DFT results

cubic NbC by DFT-PBEsol => K0 322 GPa; vs experimental value: bulk modulus = 307 GPa (initial value from lattice parameter compression, shock-based marker pressure scale, high-pressure X-ray diffraction)
monoclinic Co2NiPd5 (P2/m) by EAM (force field) => K0 188 GPa